compound; space group; method; arithmetic mean of the Voigt and Reuss shear moduli [GPa]; Young's modulus (Voigt–Reuss–Hill average) [GPa]; elastic stiffness coefficient c11 [GPa]; elastic stiffness coefficient c12 [GPa]; elastic stiffness coefficient c13 [GPa]; elastic stiffness coefficient c33 [GPa]
AuCuIn2Te4; No. 121; PET-OMat-S (machine-learned potential); 16.10; 42.82; 55.43; 36.00; 35.53; 53.03
CaRuPtSi2; No. 119; MACE-MPA-0 (machine-learned potential); 57.31; 148.7; 202.1; 84.33; 86.53; 184.5